Simulation summary

tetragonal InZnHf2 (space group P4/mmm) was studied in PET-OMAD-S (machine-learned potential) (remark: without LO-TO splitting), where its top optical phonon equals 197 cm-1.
tetragonal Ag2PtY (space group I4/mmm) was studied in PBEsol (remark: without LO-TO splitting), where its top optical phonon equals 189 cm-1.
rhombohedral IrKS2 (space group R3m) was studied in SevenNet-l3i5 (machine-learned potential) (remark: without LO-TO splitting), where its top optical phonon equals 322 cm-1.
monoclinic Co3CsO6 (space group C2/m) was studied in PBEsol (remark: without LO-TO splitting), where its top optical phonon equals 584 cm-1.
Within SevenNet-l3i5 (machine-learned potential), monoclinic Ga2PtHf2 (space group C2/m) (remark: without LO-TO splitting) is found to have a top optical phonon of 232 cm-1.
monoclinic CoRh (space group P2/m) was studied in PET-OMat-S (machine-learned potential) (remark: without LO-TO splitting), where its top optical phonon equals 232 cm-1.
Within PBEsol, monoclinic NiY2F8 (space group C2/m) (remark: without LO-TO splitting) is found to have a top optical phonon of 586 cm-1.
Within PBEsol, hexagonal InZr4C2S (space group P-6m2) (remark: without LO-TO splitting) is found to have a top optical phonon of 582 cm-1.
Within MEAM (force field), rhombohedral NiFe4Mn2 (space group R-3m) (remark: without LO-TO splitting) is found to have a top optical phonon of 246 cm-1.
Within PBEsol, tetragonal Cu4AgCo (space group P4mm) (remark: without LO-TO splitting) is found to have a top optical phonon of 261 cm-1.
Within EAM (force field), tetragonal PtCo (space group I41/amd) (remark: without LO-TO splitting) is found to have a top optical phonon of 235 cm-1.
Tl2HgBr4 (space group C2/m) was studied in AM05 (remark: doubtful: it relaxed to a cell whose proportions differ from the given one's by over 8%; without LO-TO splitting), where its top optical phonon equals 161 cm-1.
Within PBEsol, tetragonal Pt5V4Ti (space group P4/mmm) (remark: without LO-TO splitting) is found to have a top optical phonon of 310 cm-1.
Within r2SCAN, rhombohedral Sn2Pb2SeTe3 (space group R-3m) (remark: without LO-TO splitting) is found to have a top optical phonon of 134 cm-1.
Within MACE-MPA-0 (machine-learned potential), tetragonal Ni3Pd4TiGe4 (space group P-42m) (remark: without LO-TO splitting) is found to have a top optical phonon of 266 cm-1.
Within PBEsol, orthorhombic OsMgO4 (space group Cmmm) (remark: without LO-TO splitting) is found to have a top optical phonon of 851 cm-1.